Calculated properties

Cs2SeI4 [I4/mmm], under biaxial strain of -3% in the (001) plane
functional: PBEsol
remark: without LO-TO splitting
highest phonon wavenumber at q = 0 (without LO–TO splitting): 156 cm⁻¹

VCr2 [I4/mmm]
functional: r2SCAN
remark: without LO-TO splitting
highest phonon wavenumber at q = 0 (without LO–TO splitting): 367 cm⁻¹

Ti3NiPd2Ge3 [Amm2], uniaxially strained by +1.5% along [100]
functional: MACE-MPA-0 (machine-learned potential)
remark: without LO-TO splitting
highest phonon wavenumber at q = 0 (without LO–TO splitting): 254 cm⁻¹

hexagonal barium bromide, uniaxially strained by +1.5% along [1-100]
functional: r2SCAN
remark: without LO-TO splitting
highest phonon wavenumber at q = 0 (without LO–TO splitting): 138 cm⁻¹

YGaAl2N4 [Pmm2], +2.4% uniaxial strain along [010]
functional: r2SCAN
remark: without LO-TO splitting
highest phonon wavenumber at q = 0 (without LO–TO splitting): 725 cm⁻¹

SrPbCu2P2 [P-3m1]
functional: PBEsol
remark: without LO-TO splitting
highest phonon wavenumber at q = 0 (without LO–TO splitting): 289 cm⁻¹

A15 Mo3Sn, under biaxial strain of -0.8% in the (110) plane
functional: r2SCAN
remark: without LO-TO splitting
highest phonon wavenumber at q = 0 (without LO–TO splitting): 251 cm⁻¹

YPdP [P63/mmc], +3% (0001) biaxial strain, out-of-plane dimension fixed
functional: r2SCAN
remark: without LO-TO splitting
highest phonon wavenumber at q = 0 (without LO–TO splitting): 255 cm⁻¹